First-principles data

formula	system	theory	remark	segregation energy relative to a substitutional site in bulk Rh (negative = favorable segregation) [eV]
scandium at the [1-10] tilt Σ11 (113) symmetric coincidence-site-lattice grain boundary in FCC Rh	replacing Rh at the most open boundary site, coverage of one solute atom per 0.84 nm²	r²SCAN	this method missed its lab check	-0.24